DFT results

HSE06+D3 run on ScZnAsS (R3m, No. 160) finished: E_form = -1.25 eV per atom
DFT (r2SCAN) run on Ba3ThB24 (Im-3m, No. 229) finished: magnetization M = 0.00 Bohr magnetons per atom
DFT-PBEsol run on Cr4ZrN5 (I4/m, No. 87), (001)-oriented surface finished: work function φ = 3.58 eV
r²SCAN+U+rVV10 run on thallium(I) metavanadate (P21/m, No. 11) finished: E_form = -1.95 eV per atom
DFT (r2SCAN) run on GaWO4F (C2/c) finished: D_calc = 5.41 g/cm3, energy relative to competing phases = 45 meV atom⁻¹, cohesive energy per atom = 5.62 eV per atom
hybrid DFT (HSE06) run on La2Ce4O11 (P21/c) finished: theoretical lowest direct bandgap = 3.69 eV
r²SCAN+rVV10 run on Ta10Te5Se13 (Cmc21) finished: E_form = -0.77 eV per atom
DFT (r2SCAN) run on Cu2Au2O3 (I41/amd, No. 141), (101)-oriented surface (remark: may be polar) finished: surface energy γ = 0.88 J m-2
r²SCAN0 run on Mg16SnSi7O32 (Cm, No. 8) finished: average volume per atom = 9.5 Å3/atom
DFT (r2SCAN) run on Ca7HgO8 (Fm-3m, No. 225) finished: D_calc = 4.57 g/cm3, energy relative to competing phases = 34 meV atom⁻¹, cohesive energy per atom = 5.22 eV per atom
r²SCAN+rVV10 run on Li8Ga3C18 (P3m1, No. 156) finished: surface energy weighted by Wulff facet area fractions = 0.61 J m-2, fraction of the Wulff shape covered by the predominant {hkl} family = 81 %, flatness of the crystal's equilibrium form = 8.04, Wulff shape elongation = 1, particle sphericity from the Wulff construction = 0.49
DFT (r2SCAN) run on Al4CON2 (I-42m, No. 121), (101)-oriented surface finished: surface energy γ = 2.71 J m-2
the study of doping limits (r²SCAN+rVV10, against HSE06's band edges) run on CuPSe2 (C2/c, No. 15) finished: p-type pinning energy relative to the VBM = -1.13 eV, n-type doping limit (E_CBM − E_F) = 0.49 eV
DFT (r2SCAN) run on Ru4SbAs3 (Pm, No. 6) finished: average volume per atom = 16.1 Å3/atom
DFT (r2SCAN) run on thulium orthoniobate (C2/c, No. 15) finished: D_calc = 7.60 g/cm3, energy relative to competing phases = -102 meV atom⁻¹
DFT (r2SCAN) run on DyPt3Si2 (C2/m, No. 12), (001)-oriented surface finished: surface energy γ = 1.55 J m-2